{"formula": "CaTi2O5", "sg": "Pbam", "case": "interstitial O", "xc": "r²SCAN with HSE06 band edges", "remark": "further charges may be stable", "zero phonon line (electron capture at charge -1) [eV]": 2.16, "relaxation energy (electron capture at charge -1) [eV]": 1.43, "mean phonon energy (electron capture at charge -1) [meV]": 61, "lower bound on the Huang Rhys factor (electron capture at charge -1)": 23.5, "classical barrier to nonradiative capture (electron capture at charge -1) [eV]": 0.09}
{"formula": "CdZnS2", "sg": "Pna21", "case": "S_Zn center", "xc": "DD-RSH-CAM", "transition level above valence band (-1/-2) [eV]": 2.60, "transition level below conduction band (-1/-2) [eV]": 0.73}